formula; space group; system; method; remark; ¹³C isotropic hyperfine parameter a_iso [MHz]; dipolar part of the ¹³C hyperfine interaction, (A∥ − A_iso)/2 [MHz]
4H-carborundum; P6₃mc; Rh interstitial, 4H polytype, charge +1, spin 1, about C3v symmetry, nucleus: C with 4 Si at 1.85 to 2.04 Å and 1 Rh at 2.19 Å, 2.19 Å from the atom with the most spin, mean of 3 alike; r²SCAN on HSE06 geometries; "the ground state is unsure; in a test radical the isotropic part was over 25% off the all-electron value"; 16.8; 3.01